Simulation summary

* Mn13Si2I24 [P-3]: r²SCAN+U+rVV10 density 4.91 g/cm³, energy above competing phases 142 meV/atom
* Fe2CrO4 (chromium ferrite) [P4_122, #91]: r²SCAN+U density 5.02 g/cm³
* TiSi2O6 [Pbcn, #60]: r2SCAN density 3.22 g/cm³, energy above competing phases 35 meV/atom, cohesive energy 6.52 eV/atom
* InSi2N3 [Cmc2_1, #36]: r2SCAN density 5.14 g/cm³, energy above competing phases 339 meV/atom, cohesive energy 5.02 eV/atom
* Sr2NiBi [Pnma, #62]: PBEsol density 6.17 g/cm³, energy above competing phases 141 meV/atom, states at Fermi level 0.65 per eV per atom
* Zr7C6O2 [P-3m1, #164]: r2SCAN density 6.11 g/cm³, cohesive energy 7.55 eV/atom, states at Fermi level 0.086 per eV per atom
* MgB4 (magnesium tetraboride) [Pnma, #62]: r²SCAN+rVV10 density 2.53 g/cm³, energy above competing phases -3 meV/atom, cohesive energy 5.58 eV/atom [experiment: density = 2.495 g/cm³ (pycnometry)]
* CsLa2Y2Te5 [P6_3/mmc, #194]: r²SCAN+rVV10 density 5.88 g/cm³, energy above competing phases 6 meV/atom, cohesive energy 4.76 eV/atom, states at Fermi level 0.47 per eV per atom
* SiSe2 (silicon(IV) selenide) [P2_1/c, #14]: r2SCAN density 3.38 g/cm³, energy above competing phases -526 meV/atom, cohesive energy 3.77 eV/atom [experiment: SiSe2 (phase not stated): density = 3.665 g/cm³, cohesive energy = 3.61 eV per atom (heats of formation)]
* NaZr2N3 [I4/mmm, #139]: r2SCAN density 4.46 g/cm³, cohesive energy 5.98 eV/atom
* Zn15Ge [P-6m2, #187]: r²SCAN+rVV10 density 7.47 g/cm³, energy above competing phases 54 meV/atom, cohesive energy 1.78 eV/atom, states at Fermi level 0.17 per eV per atom
* V6MoTc2 [C2/m, #12]: r2SCAN density 8.12 g/cm³, energy above competing phases -1 meV/atom, cohesive energy 5.43 eV/atom, states at Fermi level 0.59 per eV per atom
* Hf2WO6F2 [Cmm2]: r2SCAN density 7.86 g/cm³, energy above competing phases 37 meV/atom, cohesive energy 6.88 eV/atom
* FeCo2Si6 [P-3m1, #164]: r2SCAN density 5.01 g/cm³, energy above competing phases 70 meV/atom, cohesive energy 4.97 eV/atom, states at Fermi level 0.47 per eV per atom
* CsSc3S5 [C2/m, #12]: r²SCAN+rVV10 density 3.35 g/cm³, energy above competing phases 12 meV/atom, cohesive energy 5.37 eV/atom
* Ca3In2N3 [I4/mmm]: r2SCAN density 4.61 g/cm³, cohesive energy 3.82 eV/atom, states at Fermi level 0.24 per eV per atom